First-principles data

Ta2Pd9Al (P4/mmm); DFT (r2SCAN); plasma frequency 2.58 eV; rms Fermi velocity 2.49 ×10⁵ m/s; resistivity times mean free path 21.7 ×10⁻¹⁶ Ω m²; lowest plasma frequency 1.99 eV; highest plasma frequency 2.82 eV; resistivity times mean free path along best axis 17.6 ×10⁻¹⁶ Ω m²
NiCu<sub>3</sub>Cl<sub>8</sub> (C2/m); hybrid DFT (HSE06); sizes of the largest moments within atomic spheres (Ni) 1.68 μB; sizes of the largest moments within atomic spheres (Cu) 0.67 μB; sizes of the largest moments within atomic spheres (Cl) 0.18 μB
Ga<sub>2</sub>SrGe (Pnma); DFT (r2SCAN); states at the Fermi level per eV per atom of its element (Sr 4d) 0.24; states at the Fermi level per eV per atom of its element (Ga 4s) 0.033; states at the Fermi level per eV per atom of its element (Ga 4p) 0.20; states at the Fermi level per eV per atom of its element (Ge 4s) 0.061; states at the Fermi level per eV per atom of its element (Ge 4p) 0.17
IrMg<sub>23</sub>La<sub>6</sub> (Fm-3m); DFT (r2SCAN); electrons outside the atoms per formula unit 1.07
Pd<sub>9</sub>Rh<sub>3</sub>Ta<sub>4</sub> (P-6m2); DFT (r2SCAN); nearest neighbours (Ta–Rh) 2.64 Å; nearest neighbours (Pd–Pd) 2.75 Å; nearest neighbours (Ta–Pd) 2.77 Å
Zn<sub>3</sub>Pd<sub>2</sub>Ti (P4mm); DFT (r2SCAN); nearest neighbours (Pd–Zn) 2.64 Å; nearest neighbours (Zn–Zn) 2.65 Å; nearest neighbours (Ti–Pd) 2.67 Å
VCoO<sub>4</sub> (Cmcm); r2SCAN+U; hole mass (along a) 1.2 m_e; hole mass (along c) 3.4 m_e; hole mass (along b) 44 m_e
RhNaBr<sub>4</sub> (C2/m); r2SCAN+rVV10; energy of formation -0.92 eV per atom